Simulation summary

compound	symmetry	functional	calculated minimum vertical gap between the valence and conduction bands [eV]
cubic Cs$_{3}$LuCl$_{6}$	Fm$\bar{3}$m	hybrid DFT (HSE06)	6.13